removal of one oxygen atom from an isolated HfO2 molecule to leave HfO | CCSD(T)//ωB97X-D3(BJ) (remark: not checked against measurements) | BDE(0 K) 5.31 eV
gas-phase dissociation SiCl2(NHMe2) → SiCl(NHMe2) + Cl | ωB97M-V//ωB97X-D3(BJ) (remark: not checked against measurements) | BDE(0 K) 4.57 eV
removal of one chlorine atom from an isolated SiHCl2I molecule to leave SiHClI | B2GP-PLYP-D3(BJ)//ωB97X-D3(BJ) (remark: not checked against measurements) | BDE(0 K) 4.52 eV
the gas-phase dissociation Ni(CO)2(PF3) → Ni(CO)2 + PF3 | PBE0-D3(BJ)//ωB97X-D3(BJ) (remark: not checked against measurements) | BDE(0 K) 1.32 eV
splitting of CoH(g) into atomic cobalt and atomic hydrogen | PBE0-D3(BJ)//ωB97X-D3(BJ) (remark: not checked against measurements; the double hybrid and the other functionals disagree) | BDE(0 K) 2.50 eV
the gas-phase dissociation MnI(CO)5 → MnI(CO)4 + CO | r²SCAN-D4//ωB97X-D3(BJ) (remark: not checked against measurements) | BDE(0 K) 1.43 eV
gas-phase dissociation GaMe2(CH2SiMe3) → GaMe(CH2SiMe3) + CH3 | r²SCAN-D4//ωB97X-D3(BJ) (remark: not checked against measurements) | BDE(0 K) 2.99 eV
gas-phase dissociation RuCpEt → RuCp + C2H5 | r²SCAN-D4//ωB97X-D3(BJ) (remark: not checked against measurements) | BDE(0 K) 3.08 eV
cleavage of the AlCl–AsH3 bond in gas-phase AlCl(AsH3) | r²SCAN-D4//ωB97X-D3(BJ) (remark: not checked against measurements) | BDE(0 K) 0.09 eV
the gas-phase dissociation TiHCl2 → TiHCl + Cl | B2GP-PLYP-D3(BJ)//ωB97X-D3(BJ) (remark: not checked against measurements) | BDE(0 K) 4.66 eV
removal of one iodine atom from an isolated ZnBrI molecule to leave ZnBr | B2GP-PLYP-D3(BJ)//ωB97X-D3(BJ) (remark: not checked against measurements) | BDE(0 K) 3.19 eV
cleavage of the CF2Br–CF3 bond in gas-phase C2F5Br, parent molecule: bromopentafluoroethane | PBE0-D3(BJ)//ωB97X-D3(BJ) (remark: not checked against measurements) | BDE(0 K) 3.67 eV
gas-phase dissociation Hguan → (CH3)2NC(NH)NCH(CH3)2 + iPr, parent molecule: N,N'-diisopropyl-N'',N''-dimethylguanidine | ωB97M-V//ωB97X-D3(BJ) (remark: not checked against measurements) | BDE(0 K) 3.33 eV
the gas-phase dissociation BMe2(OEt) → BMe2 + OEt | ωB97M-V//ωB97X-D3(BJ) (remark: not checked against measurements; a structure keeps a stray imaginary mode) | BDE(0 K) 5.83 eV
removal of one chlorine atom from an isolated RuCl(NH2) molecule to leave Ru(NH2) | ωB97M-V//ωB97X-D3(BJ) (remark: not checked against measurements) | BDE(0 K) 4.04 eV
removal of one hydrogen atom from an isolated SiH4 molecule to leave SiH3 | B2GP-PLYP-D3(BJ)//ωB97X-D3(BJ) (remark: not checked against measurements) | BDE(0 K) 3.82 eV
removal of one oxygen atom from an isolated RhOI2 molecule to leave RhI2 | B2GP-PLYP-D3(BJ)//ωB97X-D3(BJ) (remark: not checked against measurements; a ground state's spin is unsure) | BDE(0 K) 4.35 eV
the gas-phase dissociation In(SiH3)2 → In(SiH3) + SiH3 | r²SCAN-D4//ωB97X-D3(BJ) (remark: not checked against measurements) | BDE(0 K) 1.30 eV
removal of one fluorine atom from an isolated TiF4(NH3) molecule to leave TiF3(NH3) | r²SCAN-D4//ωB97X-D3(BJ) (remark: not checked against measurements) | BDE(0 K) 5.92 eV
the gas-phase dissociation SO2Cl2 → SO2Cl + Cl | r²SCAN-D4//ωB97X-D3(BJ) (remark: not checked against measurements) | BDE(0 K) 2.49 eV
the gas-phase dissociation IrClBr3 → IrBr3 + Cl | CCSD(T)//ωB97X-D3(BJ) (remark: not checked against measurements; a ground state's spin is unsure) | BDE(0 K) 2.20 eV
gas-phase dissociation TeMe(NCO) → TeMe + NCO | ωB97M-V//ωB97X-D3(BJ) (remark: not checked against measurements) | BDE(0 K) 2.51 eV
removal of one fluorine atom from an isolated GeH3F molecule to leave GeH3 | ωB97M-V//ωB97X-D3(BJ) (remark: not checked against measurements) | BDE(0 K) 5.32 eV
cleavage of the GeCl–NH2 bond in gas-phase GeCl(NH2) | r²SCAN-D4//ωB97X-D3(BJ) (remark: not checked against measurements) | BDE(0 K) 3.65 eV
the gas-phase dissociation SnMe3(iPr) → SnMe2(iPr) + CH3 | r²SCAN-D4//ωB97X-D3(BJ) (remark: not checked against measurements) | BDE(0 K) 2.67 eV
gas-phase dissociation SnCl3(NHMe) → SnCl3 + NHMe | PBE0-D3(BJ)//ωB97X-D3(BJ) (remark: not checked against measurements) | BDE(0 K) 2.57 eV
the gas-phase dissociation FeF(CO)3 → FeF(CO)2 + CO | r²SCAN-D4//ωB97X-D3(BJ) (remark: not checked against measurements; a ground state's spin is unsure) | BDE(0 K) 1.11 eV
removal of one chlorine atom from an isolated NbCl5(NH3) molecule to leave NbCl4(NH3) | PBE0-D3(BJ)//ωB97X-D3(BJ) (remark: not checked against measurements) | BDE(0 K) 2.96 eV
gas-phase dissociation AsH2(OtBu) → AsH(OtBu) + H | CCSD(T)//ωB97X-D3(BJ) (remark: not checked against measurements) | BDE(0 K) 2.91 eV
removal of one oxygen atom from an isolated PO2Br molecule to leave POBr | PBE0-D3(BJ)//ωB97X-D3(BJ) (remark: not checked against measurements) | BDE(0 K) 4.85 eV
the gas-phase dissociation HfCl2(NEtMe) → HfCl(NEtMe) + Cl | PBE0-D3(BJ)//ωB97X-D3(BJ) (remark: not checked against measurements; the spin-orbit correction may lower a closed shell slightly too much) | BDE(0 K) 5.25 eV
gas-phase dissociation CH2OMe → OCH3 + CH2, parent molecule: methoxymethyl radical | PBE0-D3(BJ)//ωB97X-D3(BJ) (remark: not checked against measurements) | BDE(0 K) 4.07 eV